Al adatom on Al/Pt-terminated fluorite PtAl2(110), ideal cut by r2SCAN + transition-state theory with r2SCAN vibrations (remark: this method missed its lab check on pure metals' adatoms; this ideal face wouldn't be stable in equilibrium) → log10 of the in-plane defect diffusivity perpendicular to [-110] in cm²/s at 300 °C -15.4
amorphous InGaZnO4 (cooled at 270 K/ps), Zn atom (bonded to 4 O; to 5 O without the defect; 3.14 Å from the defect) at interstitial H (charge -1; as H on metal; nearest metals Zn at 1.6 Å, Zn at 2.0 Å, In at 2.7 Å, Ga at 2.8 Å and Zn at 3.1 Å) by r2SCAN meta-GGA (remark: not checked against measurements; a learned potential made the glass; usually not the lowest form at this charge; includes a lasting rearrangement of the glass; without the cell's charged background, about 0.2 eV higher per unit of positive charge; with the core hole its sign may differ) → Zn 1s binding energy shift in the initial-state approximation, relative to the Zn mean in the pristine film -0.10 eV, ΔE<sub>B</sub>(Zn 1s, initial state) with respect to the same site in the defect-free cell 0.25 eV
gas-phase reaction Ni(CH<sub>2</sub>CHCH<sub>2</sub>)<sub>2</sub> + HCl → Ni(CH<sub>2</sub>CHCH<sub>2</sub>)Cl + CH<sub>3</sub>CHCH<sub>2</sub> by PW6B95-D3(BJ)//ωB97X-D3(BJ) (remark: the same calculation in ωB97M-V missed its lab check on activation energies) → activation enthalpy at 298 K relative to the separated reactants on the singlet surface 38.5 kJ/mol
HfO<sub>2</sub>:Si (6.25 cat%) in the monoclinic P21/c phase, clamped to the polar phase's (001) plane at -1% biaxial strain, in its own lowest orientation, one quasi-random Hf30Si2O64 cell by DFT (PBEsol) (remark: not checked against measurements; the monoclinic phase is strongly distorted) → shortest pseudocubic lattice parameter 4.938 angstrom, intermediate axis length of the pseudocubic unit cell 5.212 angstrom, longest pseudocubic lattice parameter 5.358 angstrom
ZnO (space group P6_3mc) doped with 5.9×10²⁰ cm⁻³ of F replacing 1.39% of the O atoms, periodic array of neutral dopants, at the undoped r2SCAN lattice, no spin-orbit coupling by r2SCAN meta-GGA (remark: the same calculation in HSE06 missed its lab check) → ε<sub>F</sub> − ε<sub>v</sub> 2.068 eV, absorption-edge blueshift 0.923 eV, electron optical effective mass 0.398 m_e, bare free-carrier plasmon energy 1.43 eV
orthorhombic NbNiGe [Pnma, No. 62], r2SCAN structure, axes b < a < c by r2SCAN + spin-orbit coupling + Boltzmann transport with a constant mean free path (remark: the same calculation in r2SCAN missed its lab check; so anisotropic that a polycrystal's value can lie far from the mean) → n<sub>H</sub>(295 K) from the magnitude of the mean Hall coefficient 27.4 ×10²² cm⁻³, Hall mobility per nm of mean free path at 295 K 0.117 cm²/Vs
P in place of one Rh atom 3.7 Å below the Rh(100) surface by rev-vdW-DF2 → P height above the topmost atoms of the clean surface -3.69 angstrom, off-site displacement of P 0.05 angstrom, closest phosphorus–rhodium contact distance 2.62 angstrom, Bader net atomic charge Q(P) -0.04 e, largest atomic displacement in the host lattice 0.04 angstrom
electron-attachment-induced cleavage of vapor-phase PH<sub>2</sub>(OH) into neutral PH(OH) and the atomic hydrogen anion by r2SCAN-D4//ωB97X-D3(BJ) (remark: not checked against measurements) → thermochemical threshold E<sub>th</sub>(0 K) 2.42 eV
gaseous As(iPr)Cl2⁺, doublet, cation of: dichloro(isopropyl)arsine by ωB97X-D3(BJ) → charge on the As atom from Hirshfeld population analysis (HPA) 0.53 e, sum of Hirshfeld atomic charges over the isopropyl group 0.33 e, Hirshfeld atomic charge of each Cl 0.07 e, integrated spin density on the As atom (Hirshfeld partitioning) 0.52, Hirshfeld spin population on the isopropyl ligand 0.23, Hirshfeld spin population on each Cl atom 0.12
ZnO, In<sub>Zn</sub>-V<sub>Zn</sub> associate, charge +1, spin 1, about Cs symmetry, nucleus: O with 3 Zn at 1.91 to 1.94 Å, 3.56 Å from the atom with the most spin by HSE06 hybrid DFT → oxygen-17 hyperfine interaction tensor eigenvalue closest to zero -0.06 MHz, ¹⁷O A-tensor eigenvalue of intermediate magnitude -0.60 MHz, largest-magnitude principal value of the ¹⁷O hyperfine tensor -5.82 MHz, core contribution to the ¹⁷O Fermi contact term 1.70 MHz
perovskite modification of LaYbO<sub>3</sub>, stress-free, space group Pnma, pseudocubic axes a ≤ b ≤ c by r2SCAN+rVV10 → lattice parameter along the a axis 4.167 angstrom, unit-cell edge length b 4.167 angstrom, unit-cell edge length c 4.168 angstrom, V<sub>f</sub>.u. 72.32 Å3
the aqueous cleavage of the Si-N bond of Si(OH)2F-NHSiH3 (a cluster model of silicon nitride) by HF2⁻, 3 further explicit waters, etchant at 1 mol/L, associative path by r2SCAN-D4/SMD//B3LYP-D4 (remark: this method missed its lab check; ωB97M-V's Si-N barriers are far below those from measured etch rates) → Gibbs free energy of activation ΔG‡ at 25 °C for the greatest climb from the reactants or any previously reached minimum 26.0 kJ/mol, log10 of the Eyring rate constant per bond (s⁻¹) at 25 °C and 1 M etchant 8.2
alpha-quartz SiO<sub>2</sub>, As<sub>Si</sub>-P<sub>Si</sub> associate, charge -1, spin 1/2, about C1 symmetry by r2SCAN on HSE06 geometries (remark: this charge is never the stable one) → summed spin population Σρ(As) 0.67 electrons, summed spin population Σρ(O) 0.30 electrons, summed spin population Σρ(P) 0.01 electrons, summed spin population Σρ(Si) 0.02 electrons
free-standing (010) slab of polar orthorhombic (Pca21) Hf<sub>0.5</sub>Zr<sub>0.5</sub>O<sub>2</sub> with 6 cation layers, polar axis c, Hf and Zr in alternate planes, with 2 × (O replaced by 2 F) on each face per 27 Å² cell by r2SCAN+rVV10 (remark: not checked against measurements; it may have no barrier to the lower form; only metastable) → vertical distance from cation layer 1 to cation layer 2, counted from the surface and averaged over the upper and lower faces 2.558 angstrom, vertical distance from cation layer 2 to cation layer 3, counted from the surface and averaged over the upper and lower faces 2.648 angstrom, vertical distance from cation layer 3 to cation layer 4, counted from the surface and averaged over the upper and lower faces 2.401 angstrom
an isolated pair of neutral Xe and Pt atoms, lowest electronic state found, relative to the separate atoms by scalar-relativistic CCSD(T) (remark: not checked against measurements) → two-body interaction energy at 1.1 Å separation 221.9 eV
theta-TaN [P-6m2], O migration by the vacancy mechanism, path: the lowest for long-range travel within one plane, on N's site, paired with a vacancy of N by r2SCAN meta-GGA (remark: a rival form or path lies close; a doubtful electronic state; not checked against measurements) → lowest principal value of the migration dipole tensor, P<sub>saddle</sub> − ⟨P<sub>ground</sub>⟩ with the ground state averaged over its orientations (positive when it dilates the lattice) -0.1 eV, middle principal value of the elastic dipole difference between the transition state and the orientational average of the ground state, positive for expansion 6.2 eV, ΔP<sub>max</sub>, largest principal elastic dipole of the transition state after subtracting the orientation-averaged ground-state dipole (positive for dilatation of the crystal) 11.5 eV
monoclinic HfO<sub>2</sub>(-111) hydroxylated to 2.3 bridged and 2.3 terminal OH groups/nm², N atom (bonded to 2 C, and to Hf of the surface) of intact adsorbed pyridine, coverage 0.76 per nm² by r2SCAN ΔSCF on r2SCAN+rVV10 geometries (remark: not checked against measurements) → core-level N 1s binding-energy shift (relative to N bonded to 2 C in gaseous pyridine) 0.55 eV, initial-state part of the N 1s shift (relative to N bonded to 2 C in gaseous pyridine) 1.96 eV, final-state (screening) part of the N 1s shift (relative to N bonded to 2 C in gaseous pyridine) -1.41 eV
RhSi [Pnma], 0.2 at.% excess Si by r2SCAN + dilute-defect thermodynamics (remark: this method missed its lab check on diffusion in compounds; a lower path may exist) → apparent activation energy of b-axis diffusion at 300 °C, Rh vacancy mechanism, formation plus migration 3.49 eV, total effective activation energy Q<sub>b</sub> for diffusion parallel to the b axis by the Rh antisite/vacancy defect pair at 300 °C, sum of formation and migration terms 10.15 eV, total effective activation energy Q<sub>b</sub> for diffusion parallel to the b axis by the Si antisite/vacancy defect pair at 300 °C, sum of formation and migration terms 2.81 eV, effective diffusion activation energy parallel to b at 300 °C, divacancy mechanism, including formation and migration terms 4.96 eV
single gas-phase pair of neutral K and Mo atoms, lowest electronic state found, relative to the separate atoms by scalar-relativistic r2SCAN (remark: not checked against measurements) → two-body interaction energy at 0.6 Å separation 830.8 eV, two-body interaction energy at 0.7 Å separation 507.9 eV, two-body interaction energy at 0.8 Å separation 314.6 eV, two-body interaction energy at 0.9 Å separation 194.2 eV, two-body interaction energy at 1 Å separation 124.4 eV, two-body interaction energy at 1.1 Å separation 82.27 eV
interface-adjacent O vacancy in the SiO<sub>2</sub>/4H-SiC(1-100) heterostructure, 0.3 Å into the amorphous SiO2 from interface 2, at a site bonded to 2 Si by HSE06 hybrid DFT (remark: one site in one model) → net spin moment of the cell at charge 0 0.00 μB, shortest Si-Si distance across the vacancy in charge state 0 2.51 angstrom
strained Si<sub>0.75</sub>Ge<sub>0.25</sub>(001)-(2×1):H, lattice-matched in plane to Si (strain −1.0%), reaction GeH4(g) + H* → GeH3* + H2(g) (exchange with a surface group; the molecule's Ge atom gives one of its own H atoms to the leaving group, and takes the surface's) at a surface Si atom, 2.36 nm² cell by RPBE//r2SCAN+rVV10 (remark: not checked against measurements; one random arrangement of the alloy) → adsorption energy before reaction, E(adsorbed) − E(separated) 0.19 eV
GaMe3 adsorbed on bare Al(111), coverage 0.91 per nm², intact by r2SCAN+rVV10 (remark: at best metastable, as a reacted form is lower in r2SCAN+rVV10) → Φ(with adsorbate) − Φ(without adsorbate) 0.02 eV
cubic PtAl [P2<sub>1</sub>3, No. 198], site-exchange disorder, long-range order parameter 0.75, where 1 is ordered and 0 random by LDA on PBEsol geometries → DOS at E<sub>F</sub> 0.29 states/(eV atom), excess energy per atom over the defect-free crystal 0.204 eV atom⁻¹
gas-phase EI fragmentation SeOCl + e⁻ → [SeO]⁺ + Cl + 2e⁻ by CCSD(T)//ωB97X-D3(BJ) (remark: not checked against measurements) → thermochemical threshold E<sub>th</sub>(0 K) 12.10 eV